Calculated properties

Formula & Space group & Case & Method & Remark & Average electron effective mass [m_e] & measured \\
\hline
AlAs & - & - & RPBE & - & 0.33 & electron mass = 0.35 m_e (zincblende, X minimum) \\
YNbO4 & P4/nbm & - & RPBE & - & 3.53 & - \\
Hf2ZrGeO8 & Amm2 & - & DFT-PBE & - & 0.74 & - \\
Ga4Cl7 & R-3m & under 2 GPa & DFT-PBEsol & - & 0.54 & - \\
BaSnGe3O9 & P-6c2 & +3.6% equibiaxial strain in (10-10), other strain components zero & DFT-PBEsol & - & 0.36 & - \\
In6Ga2Se5S3 & Pm & - & DFT (LDA) & - & 0.09 & - \\
Sr2BiNbO6 & Pmm2 & lattice fixed to that of Ba2BiNbO6 & MS2 & doubtful & 2.10 & - \\
WMo3S3Te5 & Pm & - & GLLB-SC & doubtful & 0.72 & - \\
half-Heusler HfNiSi & - & +3% equibiaxial strain in (001), other strain components zero & DFT (LDA) & doubtful & 0.73 & - \\
HfS2 & - & two-dimensional (2D) nanosheet, strained +2.25% along both in-plane axes & DFT-PBEsol & - & 0.45 & - \\
K4CdP2 & R-3m & under uniaxial strain of +0.8% in the [11-20] direction & MS2 & - & 0.29 & - \\
SiGe & Imm2 & under uniaxial strain of +0.8% in the [100] direction & GFN1-xTB (tight binding) & doubtful: the gap is so narrow that the bands may be inverted & 0.34 & - \\
β-Si3N4 & P63/m & +3% biaxial strain in the (11-20) plane & DFT (LDA) & - & 0.49 & Si3N4 (amorphous): electron mass = 0.5 m_e (film, approximate value) \\
In4SeS3 & Pm & strained +2.4% in shear between [001] and [010] & WC & doubtful: the k-points may have missed a band edge, or a crossing of bands & 0.31 & - \\
TiCl4 & P2/c & lattice fixed to that of HfCl4 & DFT-PBE & doubtful & 6.59 & - \\
HfZr3S8 & I-42m & - & revPBE & - & 0.28 & - \\